Computed values

A Zn atom (bonded to 3 O and 1 H; to 4 O without the defect; 1.97 Å from the defect) at an O vacancy holding one H (charge -1; as H on metal; the missing O was bonded to 1 In, 1 Ga and 2 Zn; nearest metals Ga at 1.9 Å, In at 2.2 Å, Zn at 2.2 Å, Zn at 2.7 Å and Zn at 3.6 Å) in amorphous InGaZnO4 generated with a cooling rate of 270 K/ps was studied in HSE06 on r²SCAN geometries (remark: such values missed their lab check; a learned potential made the glass; it may ionize in a larger cell; metals trap two of the electrons, and in HSE06 such forms are almost never as stable as charge +1), where its C_Q (e²qQ/h) of ⁶⁷Zn equals -36.2 MHz.
Trichloro(cyclopentadienyl)hafnium adsorbed on a full inhibitor layer of acetic acid (bound by AcOH + OH* → C2H3O2* + H2O; 3.4 per nm²), less one molecule per cell, on amorphous SiO2 with 4.1 OH per nm² (1.45 nm² cell) was studied in ωB97M-V//r²SCAN+rVV10 (remark: not checked against measurements; one patch of a glass that a learned potential made; the slab has a lower form), where its adsorption energy for molecular (undissociated) adsorption, negative if favorable equals -1.03 eV.